Ag2B2SeTe3 (No. 5) / r²SCAN / shortest bond length from B to its first coordination sphere: 2.079 Å / distance from B to its farthest first-shell neighbor: 2.311 Å